Within r²SCAN, molybdenum incorporated on the niobium sublattice (Mo_Nb) in HfNb2C3 (space group P-3m1) (1 in 8) is found to have a unit-cell edge length a of 3.204 Å, a c lattice constant of 7.803 Å, a doped-site bond distance d_avg, averaged over the 6 nearest neighbours of 2.252 Å and a volume change per atom of -0.634 %.

Within M06-HF, Ag3TeSe3F (space group R3m) is found to have a calculated band gap of 6.52 eV.